{"formula": "Fe2GaO4", "sg": "Fd-3m", "xc": "DFT-PBE", "remark": "doubtful: it includes the strain energy of another functional's geometry", "energy of formation [eV/atom]": -1.41}